Computed values

compound, space group, functional, result
InPtRh, "P63/mmc, No. 194", r2SCAN meta-GGA, Rh-site Vzz 5.39 ×10²¹ V/m²; asymmetry parameter η of the Rh EFG tensor 0.00; In-site Vzz 3.91 ×10²¹ V/m²; asymmetry parameter η of the In EFG tensor 0.00; In quadrupolar coupling constant CQ (absolute value) 73.0 MHz; highest NQR transition frequency for In 12.2 MHz
ordered RuGe0.5Si0.5, "P4/mmm, No. 123", r2SCAN meta-GGA, Ge quadrupolar coupling constant CQ (absolute value) 3.63 MHz; highest NQR transition frequency for Ge 0.606 MHz; Si-site Vzz -0.34 ×10²¹ V/m²; asymmetry parameter η of the Si EFG tensor 0.00
ScCaKCl6, "P-31c, No. 163", HSE06 hybrid DFT, computed minimum direct band gap 5.85 eV; computed E_gap with SO coupling 5.81 eV
V2Te3, "R-3c, No. 167", r2SCAN meta-GGA, formation energy -0.55 eV/atom